## interstitial O near the interfaces of HfO2 on an interfacial SiO2 layer on Si(110), 1.1 Å into the amorphous HfO2 from interface 3, the second interface of SiO2 with HfO2, bonded to 3 Hf + 1 O at charge 0, bonded to 2 Hf at charge -2
HSE results
remark: one site in one model; its depth differs with its charge
net spin moment (charge state -2): 0.00 μB
length of the O atom's shortest bond, to Hf (charge state -2): 1.940 Å
intrinsic atomic orbital (IAO) charge of the O atom (charge state -2): -0.73 e

## bilayer of α-In2Se3-type Al2Te3 (fourfold side down) on α-In2Se3-type Al2Te3 (fourfold side up) sliding from AcBbA BaAcB to AcBbA CbBaC stacking, sites lettered from the bottom, anions in capitals
LDA results
remark: not checked against measurements; the LDA lacks long-range dispersion
interlayer binding energy (in AcBbA CbBaC stacking): 9.44 meV/Å²

## In-As bond breaking by OH⁻(aq) in InAs modeled as an In(OH)2(H2O)-AsH2 cluster, 4 further explicit waters, etchant at 1 mol/L, hydrolysis
r2SCAN-D4/SMD//B3LYP-D4 results
remark: this method missed its lab check; includes the metal's uptake of water; the metal may hold too few waters
Gibbs energy of the reactant complex relative to the separated reactants (25 °C): -46.5 kJ/mol
Gibbs energy of the first transition state relative to the separated reactants (In-As breaks, 25 °C): 55.7 kJ/mol
Gibbs energy of the intermediate relative to the separated reactants (with the bond broken and no new group other than water on the metal, 25 °C): 43.0 kJ/mol
Gibbs energy of the second transition state relative to the separated reactants (H transfer, 25 °C): 51.3 kJ/mol
Gibbs energy of the product complex relative to the separated reactants (25 °C): 4.6 kJ/mol

## AlP (F-43m) with O replacing 1.56% of the P atoms (3.8×10²⁰ cm⁻³), periodic array of neutral dopants, at the undoped r2SCAN lattice, site symmetry 3m, no spin-orbit coupling
r²SCAN results
remark: not checked against measurements
magnetic moment per dopant: 1 μB
magnetic moment on O: 0.06 μB
magnetic moment on O's neighbors: 0.17 μB

## abstraction reaction Al(C2H5)3 + CF3 → Al(CH3CH)(C2H5)2 + CHF3 in the gas phase
r2SCAN-D4//ωB97X-D3(BJ) results
remark: the same calculation in ωB97M-V missed its lab check on activation energies
activation enthalpy at 298 K (from separated reactants, doublet path): -1.5 kJ/mol

## reaction AlH(CH3)2* → Al(CH3)2* + H* on Al-terminated γ-TiAl(110) precovered with 7.3 I per nm², 1.37 nm² cell
optB88-vdW//rev-vdW-DF2 results
remark: the same calculation in rev-vdW-DF2 missed its lab check on clean surfaces' barriers; the layer has a lower arrangement that the search missed; the surface itself rearranges; counts from the reactant's rearranged layer; the search may have missed a lower arrangement of the layer; may include a further rebuilding of the surface; the barrier may be too low, as DFT didn't follow the whole path; any barrier to entering the layer is left out
energy of the transition state relative to the gas-phase reactant: -0.75 eV

## (0001) surface of β-Si3N4 bearing 6.0 OH and 6.0 NH per nm², one impact of a neutral 25 eV Ar atom, incident along the normal, aimed at a point 0.1 Å from the highest Si atom, on a line that passes 0.96 Å from O 1.2 Å above the top and 1.84 Å from H 1.1 Å above the top, slab at 0 K, depths below the host's highest atom, negative above it
r2SCAN molecular dynamics results
remark: one trajectory, not a mean
distance from the projectile to its nearest atom (at 1.2 fs): 3.31 Å
distance from the projectile to its nearest atom (at 7.1 fs): 2.70 Å
distance from the projectile to its nearest atom (at 13 fs): 2.13 Å
distance from the projectile to its nearest atom (at 19.1 fs): 1.76 Å
distance from the projectile to its nearest atom (at 20.3 fs): 1.75 Å
distance from the projectile to its nearest atom (at 27.1 fs): 2.03 Å

## amorphous In-Ga-Zn-O (In:Ga:Zn = 3:1:1), Zn atom (bonded to 4 O; 3.85 Å from the defect) at an O vacancy holding two H (charge 0; as two H on metals; the missing O was bonded to 1 In and 2 Ga; nearest metals Ga at 2.0 Å, Ga at 2.2 Å, In at 2.7 Å, In at 3.4 Å and In at 3.6 Å)
HSE06 on r2SCAN geometries results
remark: such values missed their lab check; a learned potential made the glass
quadrupole coupling C_Q of ⁶⁷Zn: -13.0 MHz